| Crystal | Symmetry | Functional | ΔE_f [eV per atom] |
|---|---|---|---|
| Al₃As₂B₄N₅ | Imm2, no. 44 | mBEEF | -0.61 |